[SevenNet-0+D3(BJ) (machine-learned potential)] Cs2MgMnAg2S4 (space group C222, no. 21) (remark: without LO-TO splitting): maximum zone-center phonon frequency (no LO-TO splitting) = 309 1/cm